Simulation summary

[LDA] BaCaAs2 (space group P-6m2), (11-20) surface, 11.8 Å film (remark: doubtful: it includes the strain energy of another functional's geometry): E_surf = 0.82 J/m2
[BLYP] MgAl2O4 spinel (space group Fd-3m), Mo substituting for Al, 1 in 16 (remark: doubtful): calculated largest eigenvalue gap in the neighborhood of the Fermi level = 2.955 eV
[r²SCAN] lanthanum lutetium iridium telluride (La4Lu2IrTe2) (space group Amm2, No. 38): cell volume per atom = 29.1 Å^3/atom
[HSE12+SOC] Nb-Mo-Pt-Al compound NbMo4PtAl2 (space group Pm, No. 6): calculated E_gap = 0.00 eV
[MACE-MPA-0 (machine-learned potential)] MnCu3Al4 (space group P4/mmm), neutral Mn-on-Cu antisite (next to 8 Al and 6 Cu), 32-atom cell, from the pure elements: formation enthalpy = -0.51 eV
[MS0] hafnium rhodium silicide (HfRhSi) (space group Pnma, No. 62), (0 1 0) surface, 7.8 Å thick layer (remark: doubtful: it includes the strain energy of another functional's geometry): E_surf = 2.61 J/m2
[PET-MAD-S 1.6 (machine-learned potential)] aluminum antimonide (AlSb) (space group F-43m, No. 216): B0 = 51 GPa; vs experimental value: bulk modulus 58.2 GPa (zincblende)
[PBEsol] lanthanum platinum germanide (La3Pt3Ge) (space group P-1, No. 2), Sb_Ge center, 1-in-4 replacement: unit-cell parameter a = 4.254 Å, cell parameter along the b axis = 5.922 Å, c = 14.11 Å, average bond length at the dopant site (4 nearest neighbors) = 2.775 Å, volumetric strain based on volume per atom = 1.380 %